Calculated properties

compound  system  method  remark  CBM depth below vacuum [eV]
Ge2SSe  sheet  DFT (PBEsol)  doubtful: the k-points may have missed a band edge, or a crossing of bands  3.3